Simulation summary

transition-state theory with Eckart tunneling on PW6B95-D3(BJ)//ωB97X-D3(BJ) run on gas-phase protolysis Ru(C2H5)Cp(CO)2 + CH3OH → Ru(CH3O)Cp(CO)2 + C2H6 (remark: the same calculation in ωB97M-V missed its lab check on rates; part of the path wasn't followed, so the barrier may be higher) finished: log10 of the high-pressure-limit rate constant (cm³ molecule⁻¹ s⁻¹) at 100 °C = -37.1, log10 of the high-pressure-limit rate constant (cm³ molecule⁻¹ s⁻¹) at 200 °C = -32.6, log10 of the high-pressure-limit rate constant (cm³ molecule⁻¹ s⁻¹) at 300 °C = -29.6, log10 of the high-pressure-limit rate constant (cm³ molecule⁻¹ s⁻¹) at 400 °C = -27.4
transition-state theory with Eckart tunneling on r2SCAN-D4//ωB97X-D3(BJ) run on vapor-phase conversion of SiH2(OCH3)2 and BH3 into SiH3OCH3 and BH2OCH3 by exchange of ligands (remark: not checked against measurements; overstated, as the saddle lies below the reactants) finished: log10 of the high-pressure-limit rate constant (cm³ molecule⁻¹ s⁻¹) at 100 °C = -11.3, log10 of the high-pressure-limit rate constant (cm³ molecule⁻¹ s⁻¹) at 200 °C = -11.8, log10 of the high-pressure-limit rate constant (cm³ molecule⁻¹ s⁻¹) at 300 °C = -12.2, log10 of the high-pressure-limit rate constant (cm³ molecule⁻¹ s⁻¹) at 400 °C = -12.4
transition-state theory with Eckart tunneling on PBE0-D3(BJ)//ωB97X-D3(BJ) run on the gas-phase ligand exchange Mo(CH2CHCH2)Cp(CO)2 + AlH(CH3)2 → MoHCp(CO)2 + Al(CH2CHCH2)(CH3)2 (remark: not checked against measurements) finished: log10 of the high-pressure-limit rate constant (cm³ molecule⁻¹ s⁻¹) at 100 °C = -26.6, log10 of the high-pressure-limit rate constant (cm³ molecule⁻¹ s⁻¹) at 200 °C = -23.2, log10 of the high-pressure-limit rate constant (cm³ molecule⁻¹ s⁻¹) at 300 °C = -21.7, log10 of the high-pressure-limit rate constant (cm³ molecule⁻¹ s⁻¹) at 400 °C = -20.7
transition-state theory with Eckart tunneling on PBE0-D3(BJ)//ωB97X-D3(BJ) run on abstraction reaction ScCl3 + GeH3 → ScCl2 + GeH3Cl in the gas phase (remark: not checked against measurements; in ωB97M-V at 300 °C it's limited by the products' separation, so only an upper bound; overstated, as the saddle lies below the reactants) finished: log10 of the high-pressure-limit rate constant (cm³ molecule⁻¹ s⁻¹) at 100 °C = -23.0, log10 of the high-pressure-limit rate constant (cm³ molecule⁻¹ s⁻¹) at 200 °C = -20.2, log10 of the high-pressure-limit rate constant (cm³ molecule⁻¹ s⁻¹) at 300 °C = -18.4, log10 of the high-pressure-limit rate constant (cm³ molecule⁻¹ s⁻¹) at 400 °C = -17.1